Computed values

At the r2SCAN-D4//ωB97X-D3(BJ) level, the reaction PHCl(g) + e⁻ → PCl(g) + H⁻(g) (remark: not checked against measurements) shows a 0 K thermochemical limit for the reaction of 2.31 eV.
At the ωB97M-V//ωB97X-D3(BJ) level, the gas-phase dissociative electron attachment e⁻ + SeHPh → SePh + H⁻ (remark: not checked against measurements) shows a 0 K thermochemical limit for the reaction of 2.24 eV.
At the CCSD(T)//ωB97X-D3(BJ) level, the polar dissociation of an isolated SiF3I molecule to SiF2I⁺ and F⁻ by electron impact (remark: not checked against measurements) shows a 0 K thermochemical limit for the reaction of 11.52 eV.
At the ωB97M-V//ωB97X-D3(BJ) level, the gas-phase dissociative ionization e⁻ + YH(OEt)2 → YH(OEt) + OEt⁺ (rearranged) + 2 e⁻ (remark: not checked against measurements) shows a 0 K thermochemical limit for the reaction of 11.20 eV.
According to r2SCAN-D4//ωB97X-D3(BJ), the gas-phase dissociative electron attachment e⁻ + SiCl(NMe2)3 → Si(NMe2)3⁻ + Cl (remark: not checked against measurements) has a 0 K thermochemical limit for the reaction of 4.07 eV.
According to PBE0-D3(BJ)//ωB97X-D3(BJ), the gas-phase dissociative ionization e⁻ + Mo(NtBu)F → MoF⁺ + NtBu + 2 e⁻ (remark: not checked against measurements) has a 0 K thermochemical limit for the reaction of 12.72 eV.
According to B2GP-PLYP-D3(BJ)//ωB97X-D3(BJ), the polar dissociation of an isolated VBr4 molecule to VBr3⁺ and Br⁻ by electron impact (remark: not checked against measurements) has a 0 K thermochemical limit for the reaction of 8.08 eV.
According to PBE0-D3(BJ)//ωB97X-D3(BJ), the gas-phase dissociative ionization e⁻ + ZrCl3(Me-amd) → ZrCl2(Me-amd) + Cl⁺ + 2 e⁻ (Me-amd: N,N'-dimethylacetamidinato) (remark: not checked against measurements) has a 0 K thermochemical limit for the reaction of 17.67 eV.
At the r2SCAN-D4//ωB97X-D3(BJ) level, the gas-phase dissociative electron attachment e⁻ + C6F12O → CF3CFC(O)CF(CF3)2⁻ + F (parent molecule: perfluoro(2-methyl-3-pentanone)) (remark: not checked against measurements) shows a 0 K thermochemical limit for the reaction of 1.04 eV.
At the CCSD(T)//ωB97X-D3(BJ) level, the gas-phase dissociative electron attachment e⁻ + Si(OH)(OtBu) → Si(OH) + OtBu⁻ (remark: not checked against measurements) shows a 0 K thermochemical limit for the reaction of 3.04 eV.
According to r2SCAN-D4//ωB97X-D3(BJ), the gas-phase dissociative electron attachment e⁻ + GeCl3(NHtBu) → GeCl2(NHtBu) + Cl⁻ (remark: not checked against measurements) has a 0 K thermochemical limit for the reaction of 0.14 eV.
According to CCSD(T)//ωB97X-D3(BJ), the gas-phase dissociative ionization e⁻ + TeH(SiMe3) → Te(SiMe3) + H⁺ + 2 e⁻ (remark: not checked against measurements) has a 0 K thermochemical limit for the reaction of 16.34 eV.
At the B2GP-PLYP-D3(BJ)//ωB97X-D3(BJ) level, the gas-phase ion-pair formation e⁻ + WO2F → WOF⁺ + O⁻ + e⁻ (remark: not checked against measurements) shows a 0 K thermochemical limit for the reaction of 14.63 eV.
According to B2GP-PLYP-D3(BJ)//ωB97X-D3(BJ), the production of OH⁻ plus Si(O)H by dissociative attachment of a free electron to vapor-phase Si(O)H(OH) (remark: not checked against measurements) has a 0 K thermochemical limit for the reaction of 3.64 eV.
At the PBE0-D3(BJ)//ωB97X-D3(BJ) level, the gas-phase dissociative electron attachment e⁻ + GeMeI3 → GeI3⁻ + CH3 (remark: not checked against measurements) shows a 0 K thermochemical limit for the reaction of -0.81 eV.
According to PBE0-D3(BJ)//ωB97X-D3(BJ), the gas-phase electron-impact dissociative ionization e + GeH(OH)3 → GeH(OH)2⁺ + OH + 2e (remark: not checked against measurements) has a 0 K thermochemical limit for the reaction of 11.83 eV.
According to PBE0-D3(BJ)//ωB97X-D3(BJ), the gas-phase dissociative ionization e⁻ + MoCl3Br → MoCl2Br⁺ + Cl + 2 e⁻ (remark: not checked against measurements) has a 0 K thermochemical limit for the reaction of 12.30 eV.
At the PBE0-D3(BJ)//ωB97X-D3(BJ) level, the gas-phase dissociative ionization e⁻ + HfCp2Cl2 → HfCpCl2⁺ + Cp + 2 e⁻ (remark: not checked against measurements) shows a 0 K thermochemical limit for the reaction of 10.60 eV.
At the r2SCAN-D4//ωB97X-D3(BJ) level, the gas-phase dissociative electron attachment e⁻ + NiH(dmap) → Ni(dmap)⁻ + H (dmap: 1-dimethylamino-2-propoxo) (remark: not checked against measurements; a ground state's spin is unsure) shows a 0 K thermochemical limit for the reaction of 2.51 eV.
At the PBE0-D3(BJ)//ωB97X-D3(BJ) level, the gas-phase DEA channel TiF2(NH2) + e⁻ → TiF2⁻ + NH2 (remark: not checked against measurements) shows a 0 K thermochemical limit for the reaction of 3.18 eV.
At the ωB97M-V//ωB97X-D3(BJ) level, the gas-phase dissociative electron attachment e⁻ + V(O)Me3 → VMe3 + O⁻ (remark: not checked against measurements; unsure, as CCSD(T) disagrees) shows a 0 K thermochemical limit for the reaction of 4.79 eV.
At the ωB97M-V//ωB97X-D3(BJ) level, the gas-phase dissociative electron attachment e⁻ + HfCp2(OMe) → HfCp(OMe) + Cp⁻ (remark: not checked against measurements; spin-contaminated) shows a 0 K thermochemical limit for the reaction of 2.54 eV.
According to PBE0-D3(BJ)//ωB97X-D3(BJ), the reaction AsH2Br(g) + e⁻ → AsHBr(g) + H⁻(g) (remark: not checked against measurements) has a 0 K thermochemical limit for the reaction of 2.25 eV.
At the r2SCAN-D4//ωB97X-D3(BJ) level, the reaction Si2H4(g) + e⁻ → Si2H3(g) + H⁻(g) (parent molecule: disilene) (remark: not checked against measurements) shows a 0 K thermochemical limit for the reaction of 2.63 eV.
At the r2SCAN-D4//ωB97X-D3(BJ) level, the gas-phase dissociative electron attachment e⁻ + RuHCl → RuCl + H⁻ (remark: not checked against measurements; a ground state's spin is unsure) shows a 0 K thermochemical limit for the reaction of 1.90 eV.
According to r2SCAN-D4//ωB97X-D3(BJ), dissociative electron capture by ZrCl to give Zr + Cl⁻ in the gas phase (remark: not checked against measurements; a ground state's spin is unsure; an atom's spin-orbit lowering may be too small) has a 0 K thermochemical limit for the reaction of 1.52 eV.
At the ωB97M-V//ωB97X-D3(BJ) level, the reaction SbH2(SiH3)(g) + e⁻ → SbH(SiH3)(g) + H⁻(g) (remark: not checked against measurements) shows a 0 K thermochemical limit for the reaction of 1.99 eV.
At the PBE0-D3(BJ)//ωB97X-D3(BJ) level, the gas-phase dissociative electron attachment e⁻ + Rh(hfac) → Rh + hfac⁻ (hfac: hexafluoroacetylacetonato) (remark: not checked against measurements; a ground state's spin is unsure; an atom's spin-orbit lowering may be too small) shows a 0 K thermochemical limit for the reaction of -0.34 eV.
At the B2GP-PLYP-D3(BJ)//ωB97X-D3(BJ) level, the reaction TeO2F(g) + e⁻ → TeO2⁺(g) + F(g) + 2e⁻ (remark: not checked against measurements) shows a 0 K thermochemical limit for the reaction of 13.08 eV.
At the ωB97M-V//ωB97X-D3(BJ) level, the gas-phase dissociative ionization e⁻ + WHCl3 → WHCl2 + Cl⁺ + 2 e⁻ (remark: not checked against measurements) shows a 0 K thermochemical limit for the reaction of 17.26 eV.
According to CCSD(T)//ωB97X-D3(BJ), the gas-phase dissociative electron attachment e⁻ + TaF2(NH2) → TaF2 + NH2⁻ (remark: not checked against measurements; a ground state's spin is unsure) has a 0 K thermochemical limit for the reaction of 3.80 eV.
According to PBE0-D3(BJ)//ωB97X-D3(BJ), the gas-phase dissociative electron attachment e⁻ + Pd(OAc) → Pd⁻ + OAc (remark: not checked against measurements) has a 0 K thermochemical limit for the reaction of 2.22 eV.